Calculated properties

At the DFT-LDA level, BaPdMnGa in R3m shows a volume per atom of 22.4 Å³/atom.